mBJ run on Ba₂AlTaO₆ (barium aluminum tantalate) [Fm3̄m] finished: m_e* = 1.07 m_0